First-principles data

LDA gives the (001) facet of orthorhombic Sr₂Ga₃ (space group Cmcm, no. 63) (d_slab = 10.8 Å) (remark: doubtful: it includes the strain energy of another functional's geometry) a surface energy per unit area of 1.03 J/m^2.
HSE06 gives the (112̄0) facet of rhombohedral InAu₂SbBi₂ (space group R3m, no. 160) (d_slab = 9.4 Å) (remark: doubtful: it includes the strain energy of another functional's geometry) a surface energy per unit area of 0.44 J/m^2.
When CdO (Fm-3m) is measured, the mean surface energy is 0.5 J/m² (rough surface enthalpy from heat of dissolution of powder, heat of solution calorimetry). PBEsol predicts that the (11-20) surface of wurtzite CdO (space group P63mc) (5.4 Å film) has a surface energy per unit area of 0.87 J/m^2.
LDA predicts that the (001) facet of orthorhombic BaSnS₃ (space group Pnma, no. 62) (d_slab = 7.3 Å) (remark: doubtful: it includes the strain energy of another functional's geometry) has a surface energy per unit area of 0.74 J/m^2.
PET-OMat-S (machine-learned potential) predicts that the (100) facet of tetragonal MoGeSi (space group P4/nmm, no. 129) (d_slab = 6.8 Å) has a surface energy per unit area of 1.84 J/m^2.
PET-OMat-S (machine-learned potential) gives the (110) facet of tetragonal NbIr₄Al₅ (space group P4/mmm, no. 123) (d_slab = 6.3 Å) a surface energy per unit area of 1.87 J/m^2.
PBEsol gives the (100) facet of tetragonal CaIrSn (space group P4/nmm, no. 129) (d_slab = 8.8 Å) a surface energy per unit area of 0.98 J/m^2.
PBEsol gives the (010) facet of orthorhombic Ti₄FeNi (space group Cmmm, no. 65) (d_slab = 14.3 Å) a surface energy per unit area of 2.25 J/m^2.
r2SCAN gives the (001) facet of orthorhombic Ta₈Pt (space group Fmmm, no. 69) (d_slab = 20.5 Å) a surface energy per unit area of 2.94 J/m^2.
HSE06 predicts that the (100) facet of tetragonal Y₃Fe₂B₂N₃ (space group I4/mmm, no. 139) (d_slab = 6.8 Å) (remark: doubtful: it includes the strain energy of another functional's geometry) has a surface energy per unit area of 1.99 J/m^2.
r2SCAN predicts that the (100) surface of CaPd2Sb (space group Pnma) (11.3 Å film) has a surface energy per unit area of 1.11 J/m^2.
optB88-vdW predicts that the (100) facet of tetragonal BaPtGa₃ (space group I4mm, no. 107) (d_slab = 13.4 Å) (remark: doubtful: it includes the strain energy of another functional's geometry) has a surface energy per unit area of 0.89 J/m^2.
vdW-DF3-opt1 predicts that the (101̄0) facet of hexagonal Sc₂ZrO (space group P6₃/mmc, no. 194) (d_slab = 13.6 Å) (remark: doubtful: it includes the strain energy of another functional's geometry) has a surface energy per unit area of 1.80 J/m^2.
r2SCAN predicts that the (112̄0) facet of rhombohedral Sn₂AsTe (space group R3̄m, no. 166) (d_slab = 6.3 Å) has a surface energy per unit area of 0.44 J/m^2.
SevenNet-l3i5 (machine-learned potential) gives the (101̄0) facet of rhombohedral Mg₄IrRh₃ (space group R3̄m, no. 166) (d_slab = 3.8 Å) a surface energy per unit area of 1.40 J/m^2.
PBEsol gives the (100) facet of tetragonal Co₂AgCu (space group I4/mmm, no. 139) (d_slab = 3.6 Å) a surface energy per unit area of 1.66 J/m^2.
SevenNet-0 (machine-learned potential) predicts that the (001) surface of RuNi4 (space group Immm) (18.6 Å film) has a surface energy per unit area of 2.15 J/m^2.
rev-vdW-DF2 predicts that the (001) surface of AuCu (space group I41/amd) (12.0 Å film) (remark: doubtful: it includes the strain energy of another functional's geometry) has a surface energy per unit area of 1.41 J/m^2.
r2SCAN gives the (110) facet of tetragonal MnFe₂Ni (space group P4mm, no. 99) (d_slab = 5.2 Å) (remark: doubtful: it includes the strain energy of another functional's geometry) a surface energy per unit area of 1.33 J/m^2.
HSE06 predicts that the (001) facet of orthorhombic K₂Ag₂GeS₄ (space group Fddd, no. 70) (d_slab = 20.7 Å) has a surface energy per unit area of 0.18 J/m^2.
PBEsol gives the (112̄0) facet of trigonal LaAlSi₂ (space group P3̄m1, no. 164) (d_slab = 6.2 Å) a surface energy per unit area of 1.07 J/m^2.
PET-OMat-S (machine-learned potential) gives the (110) facet of tetragonal MoNiAu₂ (space group P4mm, no. 99) (d_slab = 7.8 Å) a surface energy per unit area of 1.46 J/m^2.
r2SCAN predicts that the (001) facet of monoclinic Al₂V₂O₇ (space group C2/c, no. 15) (d_slab = 14.5 Å) has a surface energy per unit area of 1.28 J/m^2.
r2SCAN gives the (100) facet of tetragonal BaMgPtGe₂ (space group I4̄m2, no. 119) (d_slab = 4.4 Å) a surface energy per unit area of 0.72 J/m^2.